{"formula": "CsAuTe", "sg": "P6_3/mmc", "xc": "DFT-HSE06", "calculated min. direct gap [eV]": 0.08}